crystal, case, method, remark, result
reaction RhO(MeCp)* → RhO* + (MeCp)* on Rh(100), -, harmonic transition-state theory on r2SCAN+rVV10//rev-vdW-DF2, the same calculation in rev-vdW-DF2 missed its lab check on barriers; a bond is so stretched that an adsorbate may be little more than its pieces, log10 k_f(200 °C) in s⁻¹ 6.4; log10 k_f(300 °C) in s⁻¹ 7.5; log10 k_f(400 °C) in s⁻¹ 8.2
O₃* dissociation to O₂* + O* on PF₃/Ru(0001) with 2.9 PF₃ species/nm², periodic surface cell of 1.02 square nanometres, harmonic transition-state theory on optB88-vdW//rev-vdW-DF2, "the same calculation in rev-vdW-DF2 missed its lab check on clean surfaces' barriers; an adsorbed state may be short-lived; only a state on top of the layer, and a chemisorbed one may have been missed; it may split as it lands; no saddle was found on the path", log10 k_f(200 °C) in s⁻¹ 12.6; log10 k_f(300 °C) in s⁻¹ 12.8; log10 k_f(400 °C) in s⁻¹ 13.0
Ir(CH₂CHCH₂)(CO)₃* → Ir(CH₂CHCH₂)(CO)₂* + CO* on CH₂CHCH₂/Ir(111) (CH₂CHCH₂ precoverage = 3.1 nm⁻²), periodic surface cell of 1.61 square nanometres, harmonic transition-state theory on RPBE//rev-vdW-DF2, "a bond is so stretched that an adsorbate may be little more than its pieces; a ligand is bound by another atom than usual; may be too fast, as any rise to the separated fragments isn't counted; the reactant is unbound in this method, so this means little", log10 k_f(200 °C) in s⁻¹ 9.8; log10 k_f(300 °C) in s⁻¹ 10.4; log10 k_f(400 °C) in s⁻¹ 10.7
reaction MoCp2Cl2* + O* → MoCpCl2* + cyclo[CH(O)CHCHCHCH]* on Mo(110) precovered with 9.1 O per nm², periodic surface cell of 1.75 square nanometres, harmonic transition-state theory on r2SCAN+rVV10//rev-vdW-DF2, "the same calculation in rev-vdW-DF2 missed its lab check on clean surfaces' barriers; the barrier may be far too high, as the path may not begin at the reactant's lowest pose; only an estimate, as no saddle converged; may be too fast, as any rise to the separated fragments isn't counted", "200 °C forward rate constant per site at unit coverages, log10(k/s⁻¹) 2.1; 300 °C forward rate constant per site at unit coverages, log10(k/s⁻¹) 4.0; 400 °C forward rate constant per site at unit coverages, log10(k/s⁻¹) 5.3"